DFT results

PBEsol+DMFT run on WVS4 in Cm, sheet, 1 layer finished: theoretical energy gap = 0.00 eV